Simulation summary

transition-state theory on optB88-vdW//r2SCAN+rVV10 (no better than guessing on published processes) run on bare TiN(100) versus amorphous Al2O3 with 7.2 OH per nm², initial uptake of dicarbonyl(methylcyclopentadienyl)(nitrosyl)molybdenum after the inhibitor (dimethylamino)trimethylsilane (100 Pa; a full layer wherever it stays), precursor partial pressure 10 Pa (remark: r2SCAN+rVV10 missed its lab check on sticking probabilities; first steps on ideal surfaces, not a film's selectivity; one patch of a glass that a learned potential made; the slab has a lower form; this approach missed its lab check on selectivity) finished: log10 of the uptake rate on TiN(100) over that on Al2O3 (150 °C) = 24.1